We ran r2SCAN+D3(BJ) on MoIr4Rh2Ga (P4/mmm, No. 123) and found that its V/N is 14.0 Å³ per atom.

When Mn incorporated on the Co sublattice (Mn_Co) in BaCo2F6 (P-31m, No. 162) (1 out of 6) is calculated with SOGGA, the total spin magnetic moment of the cell is 20 μ_B and the maximum local spin moment is 4.547 μ_B.

We ran LDA on a 2D sheet of AgBrCl (P2_1/m, No. 11) (2-layer) and found that its electron work function is 6.71 eV.

We ran PBEsol on the (10-11) surface of Ca2PbBr6 (P-31m) (9.0 Å film) and found that its E_surf is 0.18 J/m2.

We ran HSE06 on Si incorporated on the O sublattice (Si_O) (3-fold site) in orthorhombic calcium zirconium trioxide (1 out of 24) and found that its lattice parameter a is 5.870 Å, its lattice parameter b is 8.024 Å, its lattice constant c is 5.671 Å, its average of the 3 shortest interatomic distances from the doping site is 2.570 Å and its lattice volume change on a per-atom basis is 3.885 %.

We ran SevenNet-l3i5 (machine-learned potential) on Zr5Ti3O4 (Cm, No. 8) and found that its V/N is 14.4 Å³ per atom.

We ran LDA on Ru3Ga2Al (Cmmm, No. 65) (remark: doubtful: it includes the strain energy of another functional's geometry) and found that its E_f is -0.41 eV per atom.

When Sb substituting for Sn in SnS2 (I-42d) (1 in 10) is calculated with PBEsol, the substitution energy E_sub is 1.55 eV.

We ran r2SCAN+rVV10 on Mn incorporated on the Al sublattice (Mn_Al) in γ-titanium monoaluminide (P4/mmm, No. 123) (1 out of 16) and found that its N(E) within ~0.4 eV of EF is 0.784 states/eV per atom.

We ran PBEsol on Au8AgIn2 (Immm, No. 71) and found that its minimum optical phonon frequency ω_min at the Γ point (imaginary modes negative) is 45.62 cm-1.

When a (1 0 0) slab of PrMnSi (P4/nmm, No. 129) (film thickness 3.9 Å) is calculated with r2SCAN+SOC, the electron work function is 2.86 eV.

When La substituting for Nb in ferroelectric LiNbO3 (R3c) (1 in 8) is calculated with PBEsol, the calculated E_gap (HOMO-LUMO) is 0.000 eV.

When Ti2GeN (P6_3/mmc, No. 194) is calculated with HSE06, the bulk modulus B is 187 GPa.

We ran SG4 on the (10-10) surface of CoNiAs (P-62m) (10.4 Å film) and found that its calculated band-gap energy is 0.00 eV.

When SrMgNiGa (R3m) is calculated with rev-vdW-DF2, the N(E) within ~0.4 eV of EF is 0.653 states/eV per atom.

We ran r2SCAN on a (1 0 0) slab of Sc2ZrIn (I4/mmm, No. 139) (film thickness 10.9 Å) and found that its N(E) within ~0.2 eV of EF is 1.510 states/eV per atom.